Computed values

[PBE0-D3(BJ)//ωB97X-D3(BJ)] the gas-phase dissociative electron attachment e⁻ + CH2tBu → CH3C(CH)(CH3)2 + H⁻, parent molecule: neopentyl radical (remark: not checked against measurements; a ground state's spin is unsure): minimum energy thermochemically required for the reaction at 0 K = 3.93 eV
[RPBE at r²SCAN's lattice] InGaZnO₄ in P2/m, No. 10, oxygen self-interstitial paired with magnesium at the zinc position (Oᵢ–Mg_Zn), Ga and Zn ordered in rows, charge +2, C1 symmetry, local vibrational mode: the only one (remark: its lab check passed, but had no case like this): wave number within the harmonic approximation = 838 cm⁻¹
[HSE06] β-Si3N4 in P63/m, Li on Si's site, charge -3 (remark: its small supercell probably lowers the symmetry): minimum principal value of the onsite force-constant tensor Φ_ii of the lithium atom = 7.3 eV/Å², intermediate principal on-site spring constant k_mid of lithium = 8.4 eV/Å², Li self-force constant along the stiffest principal axis = 9.7 eV/Å²
[r²SCAN+rVV10] CH4 adsorbed on bare monoclinic ZrO2(-111), coverage 0.75 per nm², intact: shortest H_ads–Zr_surf bond distance = 2.64 Å, largest Δd(C-H) on adsorption = 0.006 Å
[scalar-relativistic CCSD(T)] He + Pb system (two neutral atoms in free space), lowest-lying state found, central collision (b = 0), energy in the centre-of-mass frame (remark: not checked against measurements; lacks spin-orbit coupling, which matters here): minimum interatomic separation R_min in a collision at 1 eV = 1.832 Å, minimum interatomic separation R_min in a collision at 3 eV = 1.552 Å, minimum interatomic separation R_min in a collision at 10 eV = 1.248 Å, minimum interatomic separation R_min in a collision at 30 eV = 0.984 Å, minimum interatomic separation R_min in a collision at 100 eV = 0.709 Å
[RPBE//r²SCAN+rVV10] clean TiN (100) facet, reaction RuCp2 → Ru(C5H5)* + C5H5* (RuCp2 = bis(cyclopentadienyl)ruthenium), 1.16 nm² supercell (remark: r2SCAN+rVV10 missed its lab check on barriers; a structure isn't fully relaxed): activation barrier from the adsorbed state = 2.57 eV, E_TS − E(separated reactants) = 2.90 eV
[PBEsol ΔSCF on r²SCAN+rVV10 geometries] bare NiAl(110), C atom (bonded to 2 Ni and 3 Al of the surface) of reacted CF (split into C (on Al and Ni) and F (on Al)), coverage 1.08 per nm² (remark: its lab check passed, but had no case like this; other products may be lower): binding energy E_b of the carbon 1s level with respect to the Fermi energy after calibration to one experimental line = 282.82 eV
[r²SCAN] monoclinic HfO₂, scandium at the hafnium position paired with carbon at the oxygen position (Sc_Hf–C_O), charge +3, at a 3-fold site of O, C1 symmetry, atom: the defect's C, with 2 O, 2 Hf and 1 Sc as neighbours: on-site force constant along the stiffest axis (all other atoms fixed) = 49.3 eV/Å², second-largest eigenvalue of the single-atom Hessian (all other atoms frozen) = 30.5 eV/Å², on-site IFC (softest axis, other atoms fixed) = 14.5 eV/Å²
[GGA-PBEsol] Co in P6₃/mmc, No. 194, isolated 1.39 nm thick (0001) slab, 7 atomic layers thick, [112̄0] transport direction, T = 300 K (remark: not checked against measurements): ballistic Landauer conductance per width = 21.2 G₀/nm, ballistic Landauer conductance per cross-sectional area G/A = 1.18 ×10¹⁵ S/m², ratio of ballistic conductance per cross-sectional area to that of the bulk = 1.06, ratio of electrical conductivity to that of the bulk for a common constant relaxation time = 1.09, ratio of majority-spin to total ballistic conductance = 43 %
[HSE06] bixbyite In₂O₃ in Ia3̄, No. 206, sulfur at the oxygen position (S_O), μ_tot(q = +4) = 0 μB, μ_tot(q = +3) = 1 μB, q = +4 in a metastable atomic configuration (remark: the same atoms are lower as another defect; one charge is never the lowest (negative U); one vibration describes it poorly; such values missed their lab check): effective mode energy in charge state +4, one-dimensional +4/+3 configuration coordinate = 44 meV, effective mode energy in charge state +3, one-dimensional +4/+3 configuration coordinate = 25 meV
[rev-vdW-DF2//r²SCAN+rVV10] Si(100)-(2×1):H with one H per dimer atom, reaction [C4H9O3P]H* + Hf(NMe2)4 → [C4H9O3P]Hf(NMe2)3* + HNMe2 (Hf(NMe2)4 = tetrakis(dimethylamido)hafnium) at a full inhibitor layer of butylphosphonic acid (bound by BuPO3H2 + H* → PC4H10O3* + H2; 5.1 per nm²), less one molecule per cell,, 1.18 nm² supercell (remark: not checked against measurements): E_TS − E(separated reactants) = 0.91 eV, activation barrier from the adsorbed state = 1.52 eV, ΔE_rxn (separated reactants → adsorbed products) = 0.29 eV, ΔE_rxn (separated reactants → separated products) = -0.31 eV
[r²SCAN+rVV10] amorphous SiO2 with 4.1 F per nm², etch step (*O)2SiF2 + CH3F(g) → (*O)SiF3 + *OCH3 (CH3F breaking the Si-O back bond), at the Si that starts bonded to F at 1.56, F at 1.58, O at 1.60 and O at 1.61 Å, whose 1.61 Å bond breaks, 1.45 nm² cell (remark: one patch of a glass that a learned potential made; one site of one small amorphous model; the surface is metastable, as it has a lower form; charges from the smooth valence density): total Bader charge of the gas-derived atoms at the transition state = -0.09 e, total Bader charge of the gas-derived atoms in the adsorbed product state = -0.21 e
[ωB97M-V/SMD//B3LYP-D4] hydrolysis of the Zr–N bond by liquid water in the Zr(OH)₃-NHZr(OH)₃ cluster model of an oxidized zirconium nitride surface, microsolvated by 3 additional waters, hydrolysis in pure water (remark: this method missed its lab check; includes the metal's uptake of water; the metal may hold too few waters; forms with a further bridge, which can be much lower, were left out): complexation free energy at 25 °C (reactant complex minus separated reactants) = -136.7 kJ mol⁻¹, Gibbs free energy change from the separated reactants to the product complex at 25 °C = -190.1 kJ mol⁻¹
[transition-state theory on rev-vdW-DF2//r²SCAN+rVV10] clean tungsten (110) surface, tetrakis(tert-butoxo)hafnium adsorbed on a full inhibitor layer of 3-hexyne (bound by hexyne → C6H9* + ½ H2; 3.4 per nm²), less one molecule per cell,, 1.48 nm² supercell (remark: not checked against measurements; its electronic state is in doubt; with estimated vibrations): log10 k_des (k_des in s⁻¹) for desorption of the intact molecule at 150 °C = 11.7
[transition-state theory on rev-vdW-DF2//r²SCAN+rVV10] a-Si₂N₂O (NH₂: 1.7 nm⁻², OH: 3.4 nm⁻², NH: 3.4 nm⁻²), reaction N-H* + SiH3Me → N-SiH2Me* + H2 (SiH3Me = methylsilane), in-plane cell area 1.18 nm², pressure of the gas 10 Pa (remark: this method missed its lab check on sticking probabilities; its edge-sharing tetrahedra may be unusually reactive; one patch of a glass that a learned potential made; the slab has a lower form; with estimated vibrations): log10 of the rate constant from the adsorbed state in s⁻¹ at 250 °C = -2.3
[r²SCAN+rVV10//rev-vdW-DF2] CH₃CH₂C on the Al/Sc-terminated (111) surface of Al₃Sc (remark: the same calculation in rev-vdW-DF2 missed its lab check): formation energy (reference species: CH₄(g), H₂(g)) = 2.86 eV